| Crystal | Symmetry | Case | Theory | Remark | Result |
|---|---|---|---|---|---|
| bare Ta(110) | - | C atom (bonded to 3 F and C; one of 2 alike) of intact adsorbed hexafluoroacetylacetone (enol), coverage 0.81 per nm² | PBEsol ΔSCF on r2SCAN+rVV10 geometries | its lab check passed, but had no case like this | C 1s binding energy (referenced to the Fermi level, calibrated to one measured line) 291.43 eV |
| a free-standing (-111) film of 6 cation layers cut from monoclinic (P21/c) ZrO2 | - | bare, doped with 1 La for Zr and 1 interstitial H per 44 Å² cell, dopants in the middle layers | r2SCAN+rVV10 | not checked against measurements | layer-resolved mean bond-vector change on doping, cation layer 1 from either surface, face-averaged 0.03 Å; layer-resolved mean bond-vector change on doping, cation layer 2 from either surface, face-averaged 0.05 Å; layer-resolved mean bond-vector change on doping, cation layer 3 from either surface, face-averaged 0.20 Å |
| HZO | Pc, No. 7 | Y atom occupying a Hf lattice site paired with a W atom occupying a Hf lattice site (Y(Hf)–W(Hf)), ordered alloy, ground-state structure in each charge state | DD-r2SCAN | not checked against measurements | relaxation volume at charge -1, Fermi level at the top of the valence band 5.1 Å³; relaxation volume (charge state -1, electron reservoir at the CBM) 2.9 Å³ |
| a Si dangling bond (backed by two O and one Si) with Al in place of the Si near the interface of SiO2 on Si(110) | - | 1.4 Å into the amorphous SiO2 from interface 1 | r2SCAN meta-GGA | one site in one model; not checked against measurements | passivation reaction energy (negative if exothermic) exchanging atoms with fcc Al and Si (Fermi level at mid-gap of Si) -1.48 eV |
| gaseous AlH(OtBu) | - | name: (tert-butoxo)hydridoaluminium | G0W0@ωB97X-D3(BJ)//ωB97X-D3(BJ) | not checked against measurements | electron binding energy of occupied level 7, numbered downward from the highest with degenerate levels taken together 13.3 eV; electron binding energy of occupied level 8, numbered downward from the highest with degenerate levels taken together 13.7 eV; electron binding energy of occupied level 9, numbered downward from the highest with degenerate levels taken together 13.8 eV; electron binding energy of occupied level 10, numbered downward from the highest with degenerate levels taken together 14.2 eV; electron binding energy of occupied level 11, numbered downward from the highest with degenerate levels taken together 15.6 eV; electron binding energy of occupied level 12, numbered downward from the highest with degenerate levels taken together 16.2 eV |
| amorphous InGaZnO4 (cooled at 3 K/ps) | - | In atom (bonded to 5 O at 2.10 to 2.18 Å), defect-free, quenched sample 6 | r2SCAN with semicore states | such values missed their lab check, which had only other elements; a learned potential made the glass | ¹¹⁵In nuclear quadrupole coupling constant (C_Q) 354 MHz |
| solid Ti(C8H14NO2)2(NEt2)2 (C8H14NO2 has SMILES COCCN=C(C)C=C(C)[O-]) | - | molecular crystal, space group P21/c, 4 formula units per primitive cell, hypothetical packing copied from the Zr analogue | rev-vdW-DF2 | - | ρ 1.229 g/cc; unit cell dimension along the unique axis 11.123 Å |
| monoclinic hafnium oxide | P21/c, No. 14 | O vacancy paired with a C atom occupying an O lattice site (V(O)–C(O)), at O sites with 3 Hf neighbors (average 2.08 Å) and 3 Hf neighbors (average 2.08 Å), spin moment 1 μB in the +3 charge state and 0 μB in the +2 charge state, with the +2 charge state in a metastable structure | HISS | it has rearranged away from the named sites; one charge is never the lowest (negative U); such values missed their lab check | FWHM at 0 K of the luminescence from electron capture by a centre of charge +3 0.46 eV |
| Al(N(CH3)2)(EtCp)(ads) → Al(EtCp)(ads) + N(CH3)2(ads) on RuAl(110) (mixed Al/Ru termination) | - | - | RPBE//rev-vdW-DF2 | this method puts whole depositions too far uphill; an adsorbate's ring lies on the surface, and has nearly left its metal | reaction energy relative to isolated adsorbed species, without coadsorbate interactions -0.18 eV |
| reaction Ir(C2H4)2(Cp)* → Ir(C2H4)2* + (Cp)* on Ir(111) precovered with 5.6 CO per nm² | - | lateral cell area: 1.61 nm² | harmonic transition-state theory on optB88-vdW//rev-vdW-DF2 | the same calculation in rev-vdW-DF2 missed its lab check on clean surfaces' barriers; any barrier to entering the layer is left out; DFT didn't follow the whole path; may be too fast, as any rise to the separated fragments isn't counted | log10 of the reactive sticking coefficient at 300 °C, neglecting site blocking by the layer -4.8 |
| MgO(100) (clean surface) | - | O atom (bonded to C, and to Mg of the surface; one of 2 alike) of intact adsorbed Mo(CO)6, θ = 0.71 nm⁻² | PBEsol ΔSCF on r2SCAN+rVV10 geometries | not checked against measurements; a bond of the surface opens | core-level O 1s binding-energy shift relative to O bonded to C in gaseous hexacarbonylmolybdenum -2.29 eV |
| dissociation of adsorbed Al(CH3CH(CH2)CH3)Cl into adsorbed Al(CH3CH(CH2)CH3) and adsorbed Cl on the Al-terminated Ni2Al3(10-11) surface | - | - | r2SCAN+rVV10//rev-vdW-DF2 | the same calculation in rev-vdW-DF2 missed its lab check | intrinsic activation energy of the surface step, from the adsorbed reactant 0.07 eV |
| the aqueous conversion of [Zn(C6H5N3)2(H2O)4]²⁺ (octahedral, singlet, ligand bound by 2 ring N, protonated at ring N ×2) to [Zn(C6H5N3)2(H2O)3]²⁺ (trigonal bipyramidal, singlet, ligand bound by 2 ring N, protonated at ring N ×2) | - | balanced by liquid water; ligand, in any protonation state: benzotriazole | LC-ωPBE-D3(BJ)/SMD//B3LYP-D4 with no outer waters | not checked against measurements | Gibbs energy change under standard-state conditions at 25 °C 2.1 kJ/mol |
| hexagonal lanthanum oxide | P-3m1, No. 164 | Co atom occupying a La lattice site (Co(La)), charge +3, spin 5/2, about Cs symmetry, nucleus: La with 6 O at 2.33 to 2.63 Å, 3.56 Å from the atom with the most spin | r2SCAN on HSE06 geometries | hardly checked against measurements for such a metal; a lower, rearranged state exists; the isotropic part lacks core polarization | ¹³⁹La isotropic hyperfine coupling constant 3.00 MHz; lanthanum-139 axial hyperfine parameter b (with A∥ = a + 2b) 1.67 MHz |
| α-quartz SiO2 | P3221 | Zr on Si's site next to interstitial Na, charge 0, spin 1/2, about C1 symmetry, nucleus: Na with 6 O at 2.14 to 2.47 Å, part of the defect, 3.16 Å from the atom with the most spin | HSE06 hybrid DFT | this charge is never the stable one; the sign means little, as η is near 1 | e²qQ/h for ²³Na 5.46 MHz; electric field gradient asymmetry parameter 0.97 |
| a-InGaZnO (In:Ga:Zn = 3:1:1) | - | Ga atom (bonded to 4 O; 3.53 Å from the defect) at an O vacancy (charge 0; the missing O was bonded to 2 In and 1 Ga; nearest metals In at 1.4 Å, Ga at 1.8 Å, In at 2.9 Å, In at 3.3 Å and Zn at 3.5 Å) | LAK on r2SCAN geometries | such values missed their lab check; a learned potential made the glass; includes a lasting rearrangement of the glass | quadrupole interaction constant C_Q of the ⁷¹Ga nucleus -14.9 MHz |
| reconstructed bare β-Si3N4(0001) | - | one impact of a neutral 25 eV Ne atom, 0° off-normal, 0 K slab, initial line of flight 1.78 Å from N (z = 0.8 Å) and 0.46 Å from Si (z = 1.9 Å), depth z positive into the slab from the outermost host atom | r2SCAN molecular dynamics | one trajectory, not a mean | distance from the projectile to the nearest atom at 30.4 fs 2.08 Å; distance from the projectile to the nearest atom at 39.2 fs 2.06 Å; distance from the projectile to the nearest atom at 48 fs 1.92 Å; distance from the projectile to the nearest atom at 57.5 fs 2.22 Å; distance from the projectile to the nearest atom at 66.6 fs 2.55 Å; distance from the projectile to the nearest atom at 75.5 fs 2.99 Å |
| silylation channel of the gas-phase WOF4 + Si2Cl6 reaction leading to WO(SiCl3)F3 + SiCl3F | - | - | ωB97M-V//ωB97X-D3(BJ) | not checked against measurements | enthalpy of reaction at 298 K -17.3 kJ/mol; ΔrG(100 °C, 1 bar) -24.4 kJ/mol; ΔrG(200 °C, 1 bar) -26.5 kJ/mol; ΔrG(300 °C, 1 bar) -28.7 kJ/mol; ΔrG(400 °C, 1 bar) -30.8 kJ/mol |
| cubic trimolybdenum silicide | Pm-3n, No. 223 | interstitial Al (Al(i)) diffusion | RPBE on r2SCAN geometries | not checked against measurements; a lower path may be missing | 3D migration barrier 1.44 eV; solution energy at the highest saddle point, relative to bulk Al 6.97 eV; interstitial migration energy Em along a path that never takes a substitutional site 1.37 eV |
| Se-doped wurtzite Zn0.67Mg0.33O (4.17% anion substitution) | - | stress-free, single Zn32Mg16O46Se2 special quasirandom structure, lowest-barrier path found without constraints for polarization reversal in 48 formula units | GGA-PBEsol | not checked against measurements | transition-state energy for polarization switching, relative to the initial polar state 51.5 meV per formula unit |
| Ge(100)-(2×1), with one OH and one H on each dimer, and every OH on the same side of the row | - | band of the antisymmetric C-H stretch of CH3 bonded to N (the highest in wavenumber of 3 such; one mode per cell) at the reacting site after the step O-H* + Hf(NEtMe)4 → O-Hf(NEtMe)3* + HNEtMe, 1.3 nm² cell | GGA-PBEsol | not checked against measurements; the product may have lower forms | IR band intensity per simulation cell (electric field along the surface normal) 0.4 km/mol |
| interstitial H near the interfaces of ZrO2 on an interfacial SiO2 layer on Si(001) | - | 0.7 Å into amorphous SiO2 from interface 2, the first SiO2/ZrO2 interface, bonded to 1 O at charge +1 and to 1 Zr at charge -1 | HSE06 hybrid DFT | one site in one model; the H stays a proton, with its electrons on the stack's own atoms; its depth differs with its charge; this method missed its lab check | effective correlation energy U_eff at charge state 0 -3.95 eV |
| iPr-amd ligand loss from adsorbed Al(iPr-amd)(C2H5), giving Al(C2H5)* + iPr-amd* on Al-terminated NiAl(100) | - | iPr-amd: N,N'-diisopropylacetamidinate | rev-vdW-DF2 | DFT didn't follow the whole path | length of the breaking Al-N bond in the transition state 3.13 Å; absolute value of the transition-state imaginary frequency, frozen slab 64 cm-1; ZPE(TS) − ZPE(reactant state) -0.05 eV |
| RuCl2(CO)3 adsorbed on Ru(0001) precovered with 3.9 CH3 per nm² | - | 1.02 nm² cell | rev-vdW-DF2 | this method missed its lab check on clean surfaces; it may split as it lands | adsorption energy (negative values indicate binding) -4.37 eV |
| T-phase (P42/nmc) ZrO2 (110) film with 6 layers of metal ions and vacuum on both sides | - | hkl in the 3.6 × 3.6 × 5.2 Å cell setting, 4 H2O/26 Å² adsorbed on each face | HSE06 on r2SCAN+rVV10 geometries | the same calculation in r2SCAN+rVV10 missed its lab check; the bare film is only metastable | binding energy per adsorbed H2O relative to the pristine film (negative for favorable binding) -1.054 eV |
| tetragonal diplatinum silicide | I4/mmm, No. 139 | free-standing [110] NW (diameter 0.8 nm), 18-atom Pt12Si6 repeat unit, axial transport at 300 K | PBEsol on rescaled r2SCAN geometries | not checked against measurements | conductance in the ballistic limit (Fermi energy shifted by -0.2 eV) 3.02 G₀; conductance in the ballistic limit (Fermi energy shifted by -0.1 eV) 1.54 G₀; conductance in the ballistic limit (Fermi energy shifted by +0.1 eV) 2.05 G₀; conductance in the ballistic limit (Fermi energy shifted by +0.2 eV) 2.48 G₀ |
| Be at an Ru site in a-Ru80P20 | - | avg. over sites | r2SCAN meta-GGA | not checked against measurements; a learned potential made the glass; some hops end in hardly any well; sites were chosen for an easy hop of the host's atom | migration barrier into a neighboring Ru vacancy 0.46 eV |
| O vacancy near the amorphous SiO2/β-Ga2O3(010) interface | - | 3.7 Å from interface 1 on the β-Ga2O3 side, 3-fold Ga-coordinated site | HSE06 hybrid DFT | one site in one model; shallow levels aren't counted | stable charge with the Fermi level at the VBM of β-Ga2O3 2 e; stable charge with the Fermi level at the CBM of β-Ga2O3 0.00 e |
| Si(111) with a monolayer of Br (one on each outermost Si atom) | - | etch step (*Si)3SiBr + H2O(g) → (*Si)3Si(OH) + HBr(g) (H2O replacing Br), 1.15 nm² slab model | RPBE//r2SCAN+rVV10 | not checked against measurements | adsorption energy of the pre-reaction complex (negative if exothermic) 0.03 eV; ΔE (separated reactants → separated products) -0.11 eV; ΔE (separated reactants → adsorbed products) -0.12 eV; energy required to desorb the volatile reaction product 0.01 eV |
| hydroxylated anatase TiO2(001), with 4.7 terminal OH per nm² | - | C atom (bonded to O and 2 C; one of 2 alike) of intact adsorbed acetylacetone (enol), coverage 0.78 per nm² | PBEsol ΔSCF on r2SCAN+rVV10 geometries | the real surface's full reconstruction is left out; less sure, as electrons probably drifted into a level that the hole pulls down | C 1s binding energy (referenced to the vacuum level of the adsorbate-free surface, calibrated to one measured line) 292.90 eV |
| amorphous Ga-Zn mixed oxide with a molar Ga-to-Zn ratio of 1:2 | - | O atom (bonded to 1 Ga and 2 Zn; 3.15 Å from the defect) at an O vacancy (charge +2; the missing O was bonded to 1 Ga and 2 Zn; nearest metals Zn at 2.4 Å, Ga at 2.4 Å, Zn at 3.0 Å, Zn at 3.2 Å and Zn at 3.5 Å) | HSE06 on r2SCAN geometries | such values missed their lab check; a learned potential made the glass | electric quadrupole coupling constant C_Q of the O-17 nucleus 5.07 MHz |
| wurtzite GaN with Mg on 25% of the cation sites and Mo on 8.33% of the cation sites | - | stress-free, one quasi-random Ga32Mg12Mo4N48 cell, uniform polarization reversal through the layered hexagonal structure | DFT-LDA | not checked against measurements; an electronic state is unsure; a structure has almost no gap, so the k-mesh may be too coarse | transition-state energy for polarization switching, relative to the initial polar state 237.9 meV per formula unit; E_reversed − E_initial (dopants fixed in place) 18.3 meV per formula unit |